First-principles data

formula	space group	system	theory	density of states within about 0.2 eV of the Fermi energy [states/eV per atom]	energy relative to the unstrained structure [meV per atom]	average in-plane normal stress (+ tensile, − compressive) [GPa]
Ni₄GeSi₃	Pm	under biaxial strain of +1.5% in the (001) plane	PBE	0.270	4.881	3.974